First-principles data

[Ziman's formula (on r²SCAN's electron-phonon coupling, with PBEsol's spin-orbit correction)] orthorhombic ScHf3N4 in Cmmm, No. 65, spin-orbit: if heavy: relative increase in electron-phonon resistivity with temperature at room temperature in r²SCAN (spin-orbit correction included, if any) = 0.430 % per K
[MPB, on r²SCAN with the gap of HSE06] tetragonal MgGa2SnN4 in I-42m, No. 121: min. pitch of two adjacent waveguides operating at 532 nm = 636 nm
[DFT (r2SCAN)] monoclinic Zn(N3)2 in C2, No. 5: high-frequency dielectric constant = 2.92, frequency of the lowest Γ-point optical mode = 54 cm-1, maximum zone-center phonon frequency with LO-TO splitting = 2291 cm-1, mean infrared-active phonon frequency = 109 cm-1
[DFT (r2SCAN)] rhombohedral B6P in R-3m, No. 166: atomic volume = 8.7 Å^3/atom
[DFT (r2SCAN)] tetragonal ZnBeO2 in I-42d, No. 122: max. principal κ_L (300 K, BTE, r2SCAN) = 28.22 W/m-K
[r²SCAN+rVV10] CaY2Ge4O12 in Cmme: calculated bandgap = 4.08 eV
[r²SCAN+rVV10] orthorhombic CrSF in Pmmn, No. 59: atomic volume = 15.3 Å^3/atom
[HSE06 with spin-orbit coupling] orthorhombic CaGeO3 in Pbca, No. 61: calculated bandgap = 5.10 eV